[r²SCAN] amorphous indium-zinc oxide (1:3 In:Zn), Zn atom (bonded to 5 O; 3.84 Å from the defect) at an O vacancy (charge 0; the missing O was bonded to 1 In and 3 Zn; nearest metals Zn at 1.8 Å, Zn at 1.8 Å, Zn at 1.8 Å, In at 2.2 Å and Zn at 3.1 Å) (remark: such values missed their lab check; a learned potential made the glass; includes a lasting rearrangement of the glass): quadrupole coupling C_Q of ⁶⁷Zn = 19.6 MHz, field-gradient asymmetry η = 0.58
[r²SCAN] amorphous InGaZnO4 quenched at 270 K/ps, Zn atom (bonded to 3 O at 1.90 to 1.97 Å), defect-free, quenched sample 8 (remark: such values missed their lab check; a learned potential made the glass): quadrupole coupling C_Q of ⁶⁷Zn = 46.0 MHz, field-gradient asymmetry η = 0.50
[HSE06 on r²SCAN geometries] amorphous In-Ga-Zn oxide (In:Ga:Zn = 2:1:2), Zn atom (bonded to 4 O at 1.93 to 2.06 Å), defect-free, quenched sample 4 (remark: such values missed their lab check; a learned potential made the glass): quadrupole coupling C_Q of ⁶⁷Zn = 22.9 MHz
[r²SCAN] amorphous indium-zinc oxide (1:1 In:Zn), Zn atom (bonded to 4 O; to 5 O without the defect; 2.66 Å from the defect) at an O vacancy holding two H (charge +2; as one H on metal and a hydroxyl; the missing O was bonded to 4 In; nearest metals In at 1.9 Å, In at 2.2 Å, In at 2.3 Å, In at 2.3 Å and Zn at 3.5 Å) (remark: such values missed their lab check; a learned potential made the glass): quadrupole coupling C_Q of ⁶⁷Zn = -26.4 MHz, field-gradient asymmetry η = 0.50
[r²SCAN] amorphous Ga-Zn oxide (Ga:Zn = 1:5), Zn atom (bonded to 4 O; 2.92 Å from the defect) at an O vacancy holding two H (charge +2; as one H on metal and a hydroxyl; the missing O was bonded to 4 Zn; nearest metals Zn at 2.1 Å, Zn at 2.2 Å, Zn at 2.3 Å, Zn at 2.8 Å and Zn at 3.7 Å) (remark: such values missed their lab check; a learned potential made the glass; the sign means little, as η is near 1): quadrupole coupling C_Q of ⁶⁷Zn = -5.4 MHz, field-gradient asymmetry η = 1
[r²SCAN] amorphous indium-zinc oxide (2:1 In:Zn), Zn atom (bonded to 4 O; 2.29 Å from the defect) at interstitial H (charge +1; as a hydroxyl; nearest metals Zn at 2.3 Å, In at 2.6 Å, In at 2.7 Å, In at 2.8 Å and In at 2.8 Å) (remark: such values missed their lab check; a learned potential made the glass): quadrupole coupling C_Q of ⁶⁷Zn = -20.1 MHz, field-gradient asymmetry η = 0.06
[r²SCAN] amorphous gallium-zinc oxide (1:2 Ga:Zn), Zn atom (bonded to 5 O; 2.32 Å from the defect) at interstitial H (charge +1; as a hydroxyl; nearest metals Zn at 2.3 Å, Zn at 2.4 Å, Ga at 2.5 Å, Zn at 2.5 Å and Zn at 2.6 Å) (remark: such values missed their lab check; a learned potential made the glass): quadrupole coupling C_Q of ⁶⁷Zn = -15.0 MHz, field-gradient asymmetry η = 0.80
[r²SCAN] amorphous 1:1:4 indium-gallium-zinc oxide, Zn atom (bonded to 4 O; 3.53 Å from the defect) at interstitial H (charge +1; as a hydroxyl; nearest metals Zn at 2.5 Å, Zn at 2.5 Å, In at 2.6 Å, Zn at 2.7 Å and In at 2.7 Å) (remark: such values missed their lab check; a learned potential made the glass; includes a lasting rearrangement of the glass): quadrupole coupling C_Q of ⁶⁷Zn = 19.2 MHz, field-gradient asymmetry η = 0.66
[HSE06 on r²SCAN geometries] amorphous 1:1:2 indium-gallium-zinc oxide, Zn atom (bonded to 4 O; 2.99 Å from the defect) at interstitial H (charge -1; as H on metal; nearest metals Zn at 1.7 Å, Zn at 1.7 Å, Ga at 2.5 Å, Zn at 3.0 Å and Ga at 3.2 Å) (remark: such values missed their lab check; a learned potential made the glass; usually not the lowest form at this charge): quadrupole coupling C_Q of ⁶⁷Zn = 24.3 MHz
[LAK on r²SCAN geometries] amorphous In-Ga-Zn oxide (In:Ga:Zn = 1:3:6), Zn atom (bonded to 4 O; 3.88 Å from the defect) at interstitial H (charge -1; as H on metal; nearest metals Zn at 1.7 Å, In at 1.9 Å, Zn at 2.8 Å, Zn at 2.9 Å and Zn at 3.2 Å) (remark: such values missed their lab check; a learned potential made the glass; usually not the lowest form at this charge): quadrupole coupling C_Q of ⁶⁷Zn = -25.2 MHz
[r²SCAN] amorphous In-Ga-Zn oxide (In:Ga:Zn = 3:1:2), Zn atom (bonded to 4 O; 2.38 Å from the defect) at interstitial H (charge -1; as a hydroxyl; nearest metals Zn at 2.4 Å, Zn at 2.4 Å, Zn at 2.6 Å, In at 2.6 Å and In at 2.7 Å) (remark: such values missed their lab check; a learned potential made the glass; it may ionize in a larger cell; metals trap two of the electrons, and in HSE06 such forms are almost never as stable as charge +1): quadrupole coupling C_Q of ⁶⁷Zn = 11.1 MHz, field-gradient asymmetry η = 0.75
[LAK on r²SCAN geometries] amorphous In-Zn oxide (In:Zn = 1:5), Zn atom (bonded to 5 O; 2.34 Å from the defect) at interstitial H (charge -1; as a hydroxyl; nearest metals Zn at 2.3 Å, Zn at 2.3 Å, In at 2.5 Å, Zn at 2.6 Å and Zn at 2.6 Å) (remark: such values missed their lab check; a learned potential made the glass; it may ionize in a larger cell; metals trap two of the electrons, and in HSE06 such forms are almost never as stable as charge +1; includes a lasting rearrangement of the glass): quadrupole coupling C_Q of ⁶⁷Zn = 15.8 MHz
[HSE06 on r²SCAN geometries] amorphous In-Ga-Zn oxide (In:Ga:Zn = 4:2:3), Zn atom (bonded to 4 O at 1.96 to 2.08 Å), defect-free, quenched sample 5 (remark: such values missed their lab check; a learned potential made the glass): quadrupole coupling C_Q of ⁶⁷Zn = -20.2 MHz
[r²SCAN] amorphous 3:2:1 indium-gallium-zinc oxide, Zn atom (bonded to 5 O; to 4 O without the defect; 2.59 Å from the defect) at interstitial H (charge -1; as a hydroxyl; nearest metals Zn at 2.6 Å, Ga at 2.6 Å, In at 2.8 Å, Ga at 2.9 Å and Zn at 3.3 Å) (remark: such values missed their lab check; a learned potential made the glass; metals trap two of the electrons, and in HSE06 such forms are almost never as stable as charge +1; includes a lasting rearrangement of the glass): quadrupole coupling C_Q of ⁶⁷Zn = 19.5 MHz, field-gradient asymmetry η = 0.54
[r²SCAN] amorphous 3:1:1 indium-gallium-zinc oxide, Zn atom (bonded to 5 O; 3.86 Å from the defect) at an O vacancy (charge 0; the missing O was bonded to 3 In and 1 Ga; nearest metals In at 1.7 Å, Ga at 1.7 Å, In at 2.6 Å, In at 2.8 Å and In at 3.5 Å) (remark: such values missed their lab check; a learned potential made the glass): quadrupole coupling C_Q of ⁶⁷Zn = -24.7 MHz, field-gradient asymmetry η = 0.72
[r²SCAN] amorphous 2:1:3 indium-gallium-zinc oxide, Zn atom (bonded to 5 O; 3.63 Å from the defect) at an O vacancy (charge +2; the missing O was bonded to 1 In, 1 Ga and 2 Zn; nearest metals Zn at 2.1 Å, Zn at 2.1 Å, In at 2.4 Å, Ga at 2.6 Å and In at 3.0 Å) (remark: such values missed their lab check; a learned potential made the glass): quadrupole coupling C_Q of ⁶⁷Zn = 14.1 MHz, field-gradient asymmetry η = 0.20